PBEsol at r2SCAN's lattice gives Be on Ga's site next to Si on Ga's site in zinc-blende GaAs (F-43m) (charge 0, Cs symmetry, local vibrational mode: the highest of 6) a harmonic wavenumber for a supercell of 64 lattice sites with single-k-point sampling of 487 cm-1.
r2SCAN+rVV10//rev-vdW-DF2 gives gaseous Hg2I4 in the saturated vapor over solid HgI2 (I41/amd, layered, Z(primitive) = 8) (remark: the same calculation in rev-vdW-DF2 missed its lab check on differences between like compounds; melting and decomposition are ignored) a mole fraction x at the 1 Torr vapor-pressure temperature of 0.00012.
ωB97M-V//ωB97X-D3(BJ) predicts that the gas-phase dissociative ionization e⁻ + Cu(acac)(PMe3) → Cu(PMe3)⁺ + acac + 2 e⁻ (acac: acetylacetonato) (remark: not checked against measurements) has a thermodynamic threshold energy at 0 K of 9.38 eV.
LDA on r2SCAN+rVV10 geometries gives the Ru/o-HfO2/Ru stack in short circuit ((111)-oriented Pca2_1 film, (0001)-oriented metal) (6 cation planes thick, hcp Ru strained to fit the film, abrupt single-domain model, polarization counted from cubic fluorite, with 1/2 H added for each outermost cation at its top interface, at the bottom electrode) (remark: the same calculation in r2SCAN+rVV10 missed its lab check; includes any change in the interface's bonding) an electron barrier change ΔΦn upon polarization switching (away from the electrode minus toward it) of -0.21 eV.